Calculated properties

| Crystal | Symmetry | System | Method | Remark | Result |
|---|---|---|---|---|---|
| CaIn4O8Sr | F-43m, No. 216 | lattice fixed to that of SrCaSc4O8 | PBEsol | - | min. optical phonon freq. at Γ (imag. as negative) 78.31 cm^-1; mean electronic dielectric constant ε_∞ 4.022; polarization-averaged long-wavelength refractive index 2.006; linear birefringence (e-ray index minus o-ray index) 0.000 |
| GeSiTi2 | Pmma, No. 51 | - | PBEsol | without LO-TO splitting | maximum zone-center phonon frequency (no LO-TO splitting) 408 cm^-1 |
| S5SeSn2Ti | P3m1, No. 156 | - | HSE06+D3(BJ) | - | electron band mass 0.72 m_e |
| Al4CuTi | I4/mmm, No. 139 | - | r²SCAN | - | a-axis lattice constant 6.367 angstrom; unit-cell parameter c 5.467 angstrom; calculated density 3.287 g/cm3; average nearest-neighbour interatomic distance 2.634 angstrom |
| Al3As2Ga2Sb3 | R3m, No. 160 | external pressure of 1.5 GPa | r²SCAN | without LO-TO splitting | maximum zone-center phonon frequency (no LO-TO splitting) 352 cm^-1 |
| MoRu2Ni | P-6m2 | at 6 GPa | vdW-DF-cx | - | electronic DOS in a window of about ±0.2 eV centered on the Fermi energy 1.296 states/eV per atom; average electron speed at the Fermi level 3.144 10⁵ m/s |
| BiScO3 (bismuth scandium oxide) | R3c, No. 161 | - | WC | - | ΔH_f -2.43 eV per atom |
| PSiTl | R3m, No. 160 | - | r²SCAN | - | calculated density 5.921 g/cm3; average nearest-neighbour interatomic distance 2.441 angstrom; a-axis lattice constant 4.087 angstrom; unit-cell parameter c 30.65 angstrom; average of the 4 shortest interatomic distances from the Tl site 2.583 angstrom |